When In_As near the HfO2/InAs(001) interface with In termination of the InAs (5.0 Å into the InAs from interface 2, the lower cation-terminated (001) face of InAs against HfO2, at a site bonded to 4 In) is calculated with HSE06 (remark: one site in one model; one charge is only metastable; this method missed its lab check), the transition level above valence band of amorphous HfO2 (0/-1) is 2.57 eV, the transition level below conduction band of amorphous HfO2 (0/-1) is 2.99 eV, the transition level above valence band of InAs (-1/-2) is 0.78 eV, the transition level below conduction band of InAs (-1/-2) is -0.54 eV, the transition level above valence band of amorphous HfO2 (-1/-2) is 2.88 eV and the transition level below conduction band of amorphous HfO2 (-1/-2) is 2.67 eV. We ran HSE06 on r2SCAN+rVV10 geometries on 2H-MoTe2 (P63/mmc) with 6.25% of the Te atoms replaced by N (1.6×10²¹ cm⁻³) (bulk layered crystal, periodic array of neutral dopants, at the undoped r2SCAN+rVV10 lattice, no spin-orbit coupling) (remark: not checked against measurements) and found that its shift of the valence band edge on doping (aligned at the host's cores) is -0.334 eV, its spectral weight kept by the valence band edge is 64 %, its share of the valence band edge on N is 1.7 %, its shift of the conduction band edge on doping (aligned at the host's cores) is 0.195 eV, its spectral weight kept by the conduction band edge is 74 % and its share of the conduction band edge on N is 0.4 %. We ran PBE0-D3(BJ) on r2SCAN+rVV10 geometries on the reaction Si-CH3 + H2S → Si-SH + CH4 of one molecule with one Si-CH3 bond in hydrogenated amorphous silicon carbide (SiC:H) with 42% H (modelled as Si40C44H60) (at one 1.87 Å bond picked for a low transition state, with the attacked Si bonded to 1 H and 3 C, and the leaving C to 3 H and 1 Si at angles of 107°, 112° and 114° to the bond) (remark: barely checked against measurements; the glass is a bond-switching model; probably about 0.2 eV too low, to judge by coupled cluster on molecules) and found that its transition-state energy (relative to the free gas and the empty glass) is 1.83 eV and its activation barrier (from the molecule's lowest state beside the bond) is 1.98 eV. When the ligand transfer F* + SiCl2(CH3)2 → Cl* + SiFCl(CH3)2, which hands Cl to a top In atom (originally bonded to 3 O and 3 F) on bixbyite-structure In2O3(111) fluorinated to 3.4 F per nm² (1.78 nm² cell) is calculated with HSE06-D3(BJ)//r2SCAN+rVV10 (remark: r2SCAN+rVV10 missed its lab check on barriers; the reagent may bind far more strongly at the surface's O), the activation barrier (from the adsorbed state) is 0.79 eV. We ran r2SCAN molecular dynamics on the O PKA in InGaZnO4 (layered, Ga/Zn-ordered structure, axes b < a < c, bonded to 1 Ga and 3 In, 182-atom cell at 0 K, kicked about 3° off [100], 62° from pointing at a bonded neighbour, on a line that passes 0.9 Å from the In atom 3.9 Å ahead, one trajectory after a recoil of 14.3 eV) (remark: may be off, as a trajectory didn't conserve energy well) and found that its closest In-In approach in the cell is 3.09 Å, its closest In-O approach in the cell is 1.84 Å, its closest In-Zn approach in the cell is 3.23 Å, its closest O-O approach in the cell is 1.32 Å, its closest O-Zn approach in the cell is 1.82 Å and its closest Zn-Zn approach in the cell is 2.98 Å. We ran r2SCAN+rVV10 on layered hexagonal AlN co-doped with 16.7 cat% Mg and 16.7 cat% Zr, held flat (clamped to the wurtzite phase's (0001) plane at +1% biaxial strain, one quasi-random Al32Mg8Zr8N48 cell) (remark: not checked against measurements) and found that its lattice constant a is 3.275 Å and its lattice constant c is 4.491 Å. When an ordered monolayer of the carboxylic acid C7H6O2 (R-COOH → RCOO* + H*, R = phenyl, H* on a surface anion) on uncovered (110) surface of TiO2 with the rutile structure is calculated with rev-vdW-DF2 (remark: not checked against measurements; sensitive to the slab's thickness; a small difference, which magnifies errors), the reaction energy per added molecule (on going from 2.61 to 3.49 per nm², negative if favourable) is -1.6 eV. When a suspended 0.56 nm diameter [110]-oriented nanowire of Al3Zr (space group I4/mmm, #139) (D023 structure, 8 atoms per repeat, as Al6Zr2) is calculated with r2SCAN (remark: partly reconstructed from the ideal cut; magnetic here, unlike the bulk, perhaps spuriously), the density of states at the Fermi level is 0.385 states/(eV atom).